First-principles data

bare monoclinic ZrO2(-111), surface Zr atom (bonded to 6 O, and to N of the adsorbate; 1.4 Å below the adsorbate-free surface's top heavy atom; one of 2 alike) beside intact adsorbed benzotriazole, coverage 0.75 per nm² by HSE06 ΔSCF on r2SCAN+rVV10 geometries (remark: its lab check passed, but had no case like this; less sure for a transition metal in a compound) -> binding energy offset of the zirconium 3d5/2 photoemission peak from the substrate's own peak 0.08 eV